Computed values

Formula  Space group  Case  Method  Remark  Result
InGaSSe  Cm  sheet, 1 layer  PBE+D3(BJ)  -  mean distance to the nearest neighbour 2.460 Å; height between the outermost atoms 5.359 Å; lattice constant a 3.811 Å; lattice constant b 13.21 Å
CuCo  P2/m, monoclinic  (001) slab, slab thickness = 14.2 Å  SevenNet-0 (machine-learned potential)  -  surface energy 1.5 J/m²
Mo  Im-3m  (001) surface, 11.0 Å film  PBEsol  -  density of states within about 0.2 eV of the Fermi level 0.954 states/eV per atom
WSTe  R3m, rhombohedral  isolated sheet, number of layers: 2  PBE+D3(BJ)  -  computed band gap 0.2 eV
CdHgTe2  R3m  (11-20) surface, 9.2 Å film  LAK  -  ionization potential 5.2 eV
FeSe (iron monoselenide)  P4/nmm, tetragonal  -  rev-vdW-DF2  doubtful: a missing or small moment may come from starting with too little spin, or none  density of states within about 0.4 eV of the Fermi level 0.801 states/eV per atom
AlGaInAs3  Cm, monoclinic  (010) slab, slab thickness = 4.2 Å  HSE06@PBE  -  computed band gap 2.5 eV
Al3Cu  C2/m, monoclinic  V_Cu[0], cell size N_atoms = 48  vdW-DF-cx  -  density of states within about 0.4 eV of the Fermi level 0.344 states/eV per atom
PdPt3Sb8  R-3, rhombohedral  -  PBE  -  density of states within about 0.4 eV of the Fermi level 0.254 states/eV per atom
A15 AlMo3  Pm-3n, cubic  -  LDA  -  energy of formation -0.3 eV per atom
marcasite iron ditelluride  Pnnm, orthorhombic  -  r2SCAN  -  density of states within about 0.4 eV of the Fermi level 0.115 states/eV per atom
SnGe7C4  P3m1, trigonal  P_C (site 3 of 4), dopant: P, 25%  PBEsol  -  lattice constant a 3.652 Å; lattice constant c 18.26 Å; mean distance from the doped site to its 4 nearest neighbours 2.391 Å; change in volume per atom 11.05 %
KCs7F8  Fm-3m, cubic  -  PBEsol  -  energy of formation -2.7 eV per atom
Ir3TeSe5  Cm, monoclinic  -  PBEsol  -  volume 20 Å³ per atom
wurtzite GaSb  P63mc  (10-10) surface, 11.2 Å film  PBEsol  -  surface energy 0.5 J/m²
PdPtSi2  Pmc2_1, orthorhombic  (010) slab, slab thickness = 12.2 Å  PET-OMat-S (machine-learned potential)  -  surface energy 1.8 J/m²